Simulation summary

| Formula | Space group | Case | experiment | Method | Calculated bandgap [eV] |
|---|---|---|---|---|---|
| cubic K3RbCd4Cl12 | Im-3m, No. 229 | - | - | RPBE | 1.95 |
| AlSb | - | (110) slab, thickness t = 11.0 Å | bulk AlSb (F-43m): band gap 1.63 eV (300 K, bulk) | PBEsol+D3 | 0.53 |